[a mean-field microkinetic model on optB88-vdW//rev-vdW-DF2 (worse than guessing on published processes)] thermal ALD of Ti5Si3 on Si/Ti-terminated Ti5Si3(0001) from TiI4, then SiH4, then H2, doses: 10 Pa for 2 s then 100 Pa for 10 s then 100 Pa for 10 s, with 5 s purges (remark: this model missed its lab check; self-limited growth; the outcome rests on a by-product's vapour pressure, which is very unsure; growth may be false, as it's under a layer whose volatility is assumed): net Si atom uptake per ALD cycle at 200 °C = 0.17 atoms/nm², net Ti atom uptake per ALD cycle at 200 °C = 0.21 atoms/nm²
[r2SCAN molecular dynamics] fully H-passivated, Si-terminated 4H-SiC(0001), one H per top Si, recoil ejection of C from the surface, kick 50° from the outward normal at a random open azimuth to the C atom, which has 4 C-Si bonds to the surface and lies 2.10 Å below the highest atom, 0.98 nm² cell at 0 K, one trajectory after a recoil of 21.06 eV: magnetic moment from the spin density inside the C's atomic spheres at a simulation time of 4.67 fs = 0.00 Bohr magnetons, magnetic moment from the spin density inside the C's atomic spheres at a simulation time of 10.02 fs = 0.05 Bohr magnetons, magnetic moment from the spin density inside the C's atomic spheres at a simulation time of 16.2 fs = 0.10 Bohr magnetons, magnetic moment from the spin density inside the C's atomic spheres at a simulation time of 22.5 fs = 0.73 Bohr magnetons, magnetic moment from the spin density inside the C's atomic spheres at a simulation time of 28.93 fs = 0.52 Bohr magnetons, magnetic moment from the spin density inside the C's atomic spheres at a simulation time of 37.51 fs = 0.74 Bohr magnetons
[r2SCAN on r2SCAN+rVV10 geometries] pristine α-Al₂O₃(0001), surface O atom (bonded to 3 Al, and to Al of the adsorbate; 0.1 Å below the adsorbate-free surface's top heavy atom; one of 3 alike) beside intact adsorbed Al(NMe2)3, coverage 0.73 per nm² (remark: partly dissociated, with a bond stretched by over 18%): ground-state partial charge on O from Bader analysis = -1.68 e, QTAIM charge of O in the presence of the core hole, including the hole's charge = -0.97 e
[HSE06 hybrid DFT] rutile tin(IV) oxide [P4₂/mnm, #136], Ru_Sn, charge +1, spin 3/2, about D2h symmetry, nucleus: O with 1 Ru at 1.98 Å and 2 Sn at 2.11 Å, 1.98 Å from the atom with the most spin, mean of 2 alike: l = 1 component of the spin population in the atom's PAW sphere = 0.063 electrons
[GGA-PBEsol] amorphous InGaZnO₄ slab bearing 6.9 OH per square nanometer of surface, band of the bend of OH bonded to two Zn (mixed with the twist of SiH2 bonded to two O; torsion of OH bonded to Si; the higher in wavenumber of 2 such; one mode per cell) at the reacting site after the step O-SiH3* + H2O → O-SiH2(OH)* + H2 (earlier: SiH3(NiPr2) binds at O-H and loses NiPr2 as HNiPr2), 1.2 nm² cell (remark: such values missed their lab check in r2SCAN+rVV10; one small patch, and a learned potential made the glass; the product may have lower forms): vibrational frequency in the harmonic approximation = 811 1/cm
[r2SCAN meta-GGA] amorphous In-Zn oxide (In:Zn = 5:1), In atom (bonded to 6 O; 2.97 Å from the defect) at interstitial H (charge -1; as a hydroxyl; nearest metals Zn at 2.4 Å, In at 2.6 Å, In at 2.9 Å, In at 3.0 Å and In at 3.0 Å) (remark: such values missed their lab check, which had only other elements; a learned potential made the glass; the structure isn't a minimum in HSE06; it may ionize in a larger cell; metals trap two of the electrons, and in HSE06 such forms are almost never as stable as charge +1; includes a lasting rearrangement of the glass): ¹¹⁵In quadrupolar coupling constant C_Q = 201 MHz, asymmetry ηQ of the quadrupole coupling tensor = 0.76
[GGA-PBEsol] aluminium (Al) [Fm3̄m, #225], adsorbed atomic H on the (111) surface, unreconstructed, with the B step (close-packed, with a triangular microfacet), on the vicinal (332) surface with terraces 13.1 Å wide, one H per 8.5 Å of step, with H in the terrace's middle, in an fcc hollow, bonded to 3 Al of the terrace: height h above the ideal (unrelaxed) terrace = 0.95 Å, shortest hydrogen-aluminum distance = 1.92 Å
[LAK on r2SCAN geometries] amorphous In-Zn oxide (In:Zn = 1:1), O atom (bonded to 2 In and 2 Zn at 1.90 to 2.31 Å), defect-free, quenched sample 5 (remark: such values missed their lab check; a learned potential made the glass): ¹⁷O QCC (C_Q) = 1.41 MHz
[r2SCAN+rVV10] GeSe (amorphous), reaction Ge-Se + HCl → Ge-Cl + H-Se of one molecule with one Ge-Se bond, at one 2.4 Å bond picked as typical, with the attacked Ge bonded to 4 Se, and the leaving Se to 2 Ge at an angle of 98° to the bond (remark: a learned potential made the glass; the highest of 2 saddles; rough, as the saddle's unstable mode wasn't resolved; a higher saddle may lie on the way): ΔE_ZPE at the TS (vs. free gas + empty glass) = 0.04 eV
[HSE06 on r2SCAN geometries] excess Ni atom in non-crystalline ZrO₂, charge 0, mean over cells' lowest sites (remark: not checked against measurements; a learned potential made the glass): E_sol (ref. free Ni atom) = -2.00 eV
[r2SCAN+rVV10] Zn_5 on O-terminated TiN(111), O filling every site of the next N layer, lowest heaped or upright form (remark: an idealized termination): shortest Zn-Zn bond length in the cluster = 2.39 Å, shortest distance to a surface O atom = 1.91 Å, net Bader charge of the cluster = 2.69 e, Hirshfeld net spin population N↑ − N↓ of the cluster = 0.0 Bohr magnetons, cluster/support interaction energy with the isolated cluster kept at its adsorbed geometry (positive for attraction) = 3.95 eV
[r2SCAN meta-GGA] indium monophosphide (InP) [F4̄3m, #216], Si on P's site at the P core of the 90° Shockley partial, Burgers vector 1/6⟨112⟩, line along ⟨110⟩, glide plane (111), core structure: glide set, with the double-period reconstruction, one defect per 16.7 Å of line: shortest interatomic distance from Si in the bulk crystal (charge state -1) = 2.53 Å, Lowdin charge of Si, bulk defect in charge state -1 = -0.29 e
[r2SCAN meta-GGA] amorphous In-Zn oxide (In:Zn = 2:1), H atom (neighbours Zn at 1.74 Å (which has 3 O), In at 1.90 Å (5 O); nearest O at 2.46 and 2.48 Å) at an O vacancy with one H 3.8 Å away (charge -1; as H on metal; the missing O was bonded to 3 In and 1 Zn; the metals nearest to the vacant site are Zn at 1.8 Å, In at 1.8 Å, In at 2.2 Å, Zn at 2.9 Å and In at 3.2 Å) (remark: such values missed their lab check, which had only other elements; a learned potential made the glass; it may ionize in a larger cell; metals trap two of the electrons, and in HSE06 such forms are almost never as stable as charge +1): ²H quadrupolar coupling constant (C_Q) = 0.052 MHz, asymmetry ηQ of the quadrupole coupling tensor = 0.39
[PBE0-D3(BJ)//ωB97X-D3(BJ)] the gas-phase dissociative ionization e⁻ + Pd(OH)(Me-amd) → Pd(OH)⁺ + Me-amd + 2 e⁻, Me-amd: N,N'-dimethylacetamidinato (remark: not checked against measurements): thermochemical threshold Eth(0 K) = 11.56 eV
[binary-encounter-Bethe (BEB) theory on G0W0 levels//ωB97X-D3(BJ)] gaseous WF4, name: tungsten tetrafluoride (remark: not checked against measurements): maximum total EI cross section = 9.02 Å², electron impact energy at maximum σ_ion = 107 eV
[PW6B95-D3(BJ)//ωB97X-D3(BJ)] pre-reaction complex of the gas-phase ligand exchange SiBr₄ + Al(C₂H₅)₃ → SiBr₃CH₂CH₃ + Al(C₂H₅)₂Br, singlet (remark: not checked against measurements): relative enthalpy ΔH at 298 K (isolated reactants taken as zero) = -32.0 kJ/mol
[r2SCAN+rVV10] an O vacancy near the interface of SiO2 on relaxed Si0.25Ge0.75(001), 0.1 Å into the Si0.25Ge0.75 from interface 1, total charge 0, reaction: Si-Si + HF → Si-F + H-Si (remark: one path at one site in one model; an end point may not be fully relaxed; the path dips below its end; not checked against measurements): energy of the final state with respect to the neutral site plus free HF = -0.33 eV
[HSE06 hybrid DFT] an O vacancy near the interface of Al2O3 on Ga-terminated GaAs(001), 1.3 Å into the amorphous Al2O3 from interface 2, the lower cation-terminated (001) face of GaAs against Al2O3, at a site bonded to 2 Al + 1 Ga (remark: one site in one model; this method missed its lab check): vertical trap level above EV of GaAs, charge state +1 → 0 = 1.46 eV, E_relax after vertical transition (+1 → 0) = 0.73 eV, vertical trap level above EV of GaAs, charge state 0 → +1 = -0.08 eV, E_relax after vertical transition (0 → +1) = 0.81 eV, ΔQ (+1/0) = 5.7 amu^½ Å
[r2SCAN with semicore states] a-InGaZnO (In:Ga:Zn = 1:1:2), Zn atom (bonded to 4 O at 1.96 to 2.03 Å), defect-free, quenched sample 7 (remark: such values missed their lab check; a learned potential made the glass): zinc-67 quadrupolar coupling C_Q = 15.6 MHz
[HSE06 hybrid DFT] zinc blende ZnS [F4̄3m, #216], Niᵢ, with the pure elements as reservoirs (remark: a lower state may be missing; a hybrid suits this metal reservoir poorly; not checked against measurements): formation energy (EF = Eg/2) = 1.37 eV, equilibrium charge state for a mid-gap Fermi level = 1 e, defect formation energy of the +2 charge state for EF at the valence band edge = -0.72 eV, defect formation energy of the +1 charge state for EF at the valence band edge = -0.32 eV, defect formation energy of the 0 charge state for EF at the valence band edge = 1.95 eV
[PBEsol + harmonic transition-state theory on rescaled r2SCAN geometries and vibrations] TiAlN₂ [I4₁/amd, #141], interstitial sulfur diffusion, at rest S takes a site of N and pushes that atom out, in the fastest direction, within the (001) plane, under 1 bar of S2, as if the solution stayed dilute and no compound formed (remark: not checked against measurements; the small cell strains the interstitial, raising its energy; the small cell strains the saddle, raising its energy; one saddle of the network is mostly a move of host atoms, with an assumed prefactor; a lower path may have been missed): base-10 logarithm of the permeability in atoms per meter per second at 100 °C = -98.4, base-10 logarithm of the permeability in atoms per meter per second at 400 °C = -47.0, base-10 logarithm of the permeability in atoms per meter per second at 800 °C = -22.9
[rev-vdW-DF2] a 3-atom Mg cluster on hydroxylated monoclinic HfO2(-111), with 2.3 terminal OH and 2.3 bridging OH per nm², lowest form found, unreacted with the surface (remark: the same calculation in r2SCAN+rVV10 missed its lab check): energy gain per atom on clustering of isolated adatoms (positive if clustering is favourable) = 0.21 eV, ΔE per atom relative to bulk metal = 0.59 eV, energy released per atom on forming the adsorbed cluster from free gas-phase atoms (positive if exothermic) = 0.78 eV
[r2SCAN+rVV10] initially bare (100) surface of NbN after N→O exchange of 1.3 per nm², 0.78 nm² cell (remark: a rebuilt layer, which a real surface needn't reach): average Bader charge on added O atoms coordinated to 1 Nb = -0.94 e, mean length of the O-Nb bonds formed by added O with Nb coordination number 1 = 1.709 Å
[r2SCAN meta-GGA] molybdenum (Mo) [Im3̄m, #229], ordered alloy with Ag on 1 of 16 Mo sites, neutral Mo15Ag cell of symmetry Pm-3m, in tension along [100], other stresses relaxed: transverse strain ε⊥ orthogonal to [010] and the load under an applied tensile strain of 12.5% = -3.8 %, transverse strain ε⊥ orthogonal to [010] and the load under an applied tensile strain of 13.8% = -4.3 %, transverse strain ε⊥ orthogonal to [010] and the load under an applied tensile strain of 15% = -4.8 %